Computed values

[r2SCAN+rVV10 with HSE06 band edges] stibnite Sb2S3 (Pnma), Au on Sb's site, on the 4c site with 6 S neighbours at a mean 2.84 Å: zero phonon line (electron capture at charge 0) = 0.98 eV, relaxation energy (electron capture at charge 0) = 0.37 eV, mean phonon energy (electron capture at charge 0) = 27 meV, lower bound on the Huang Rhys factor (electron capture at charge 0) = 13.8, classical barrier to nonradiative capture (electron capture at charge 0) = 0.25 eV, emission width at 300 K (electron capture at charge 0) = 0.34 eV